Task: estimate the GGA-PBEsol result for Li4Ba4BiSb3 (I4mm, tetragonal).
Answer: mixing energy relative to LiBaBi and LiBaSb in the P4/nmm structure 1.014 meV/atom